| Crystal | Case | Theory | Remark | Outward kinetic energy left to the N once it has escaped (estimated after a recoil of 9.981 eV) [eV] | Outward kinetic energy left to the N once it has escaped (estimated after a recoil of 10.53 eV) [eV] | Outward kinetic energy left to the N once it has escaped (estimated after a recoil of 11.86 eV) [eV] |
|---|---|---|---|---|---|---|
| rearranged form of bare β-Si3N4(0001) | recoil ejection of N from the surface, kick 25° from the outward normal at a random open azimuth to the N atom, which has 2 N-Si bonds to the surface and is outermost, 1.50 nm² cell at 0 K | r²SCAN molecular dynamics | not checked against measurements | 0.05 | 0.54 | 1.79 |